We ran PBEsol on AlB2-type CrB2 in P6/mmm and found that its energy of formation is -0.4 eV per atom. In experiments on CrB2 (P6/mmm), the formation enthalpy is -31 kcal/mol (C32, hexagonal).
When inverse spinel NiFe$_2$O$_4$ in #74 is calculated with revPBE, the energy of formation is -1.0 eV per atom. Experiment gives NiFe2O4 (trevorite, Fd-3m) a formation enthalpy of -258.1 kcal/mol.